Simulation summary

## cubic TiTaW4 in F-43m, #216
LAK results
theoretical electronic band gap: 0.0 eV

## monoclinic Zr4Fe2Pt2SbAs3 in C2, #5
r2SCAN meta-GGA results
shortest As–neighbor distance in the first coordination shell: 2.525 Å
first-shell As bond distance (max.): 3.293 Å